DFT results

Q: What does rev-vdW-DF2 give for Rh(acac)(a) → Rh(CH3C(O)CHC(CH2)O)(a) + H(a) over Rh(100) (acac: acetylacetonate)?
A: The d(C–H) at the transition state for the bond being cleaved is 1.40 Å, the ν_imag of the transition state (magnitude, slab frozen) is 662 cm^-1, the transition-state net Bader charge of the adsorbate is -0.44 e and the E_ZPE(TS) − E_ZPE(IS) is -0.10 eV.

Q: What does rev-vdW-DF2 give for CH3CNC(CH2)CH2* dissociating to CH3CNC(CH)CH2* + H* on Al/Cu-terminated θ-CuAl2(101) (remark: the surface itself rearranges)?
A: The d(C–H) at the transition state for the bond being cleaved is 1.64 Å, the ν_imag of the transition state (magnitude, slab frozen) is 1063 cm^-1, the transition-state net Bader charge of the adsorbate is -1.62 e and the E_ZPE(TS) − E_ZPE(IS) is -0.14 eV.

Q: What does rev-vdW-DF2 give for the reaction Ru(chd)(CO)3* → Ru(cyclo[CH2CHCHCHCHCH])(CO)3* + H* on Al-terminated RuAl(100) precovered with 6.2 CH3 per nm² (1.61 nm² cell, chd: 1,3-cyclohexadiene) (remark: the barrier may be too high, as the path starts above the reactants' lowest state)?
A: The d(C–H) at the transition state for the bond being cleaved is 1.51 Å, the ν_imag of the transition state (magnitude, slab frozen) is 1144 cm^-1, the transition-state net Bader charge of the adsorbate is -2.02 e and the E_ZPE(TS) − E_ZPE(IS) is -0.22 eV.

Task: estimate the rev-vdW-DF2 result for the reaction Ru(acac)3* + O* → Ru(CH3C(O)CHC(CH2)O)(acac)2* + OH* on Ru(0001) precovered with 5.0 O per nm² (1.59 nm² cell, acac: acetylacetonate).
Answer: d(C–H) at the transition state for the bond being cleaved 1.41 Å, transition-state H–O distance for the bond being formed 1.38 Å, ν_imag of the transition state (magnitude, slab frozen) 1485 cm^-1 and E_ZPE(TS) − E_ZPE(IS) -0.10 eV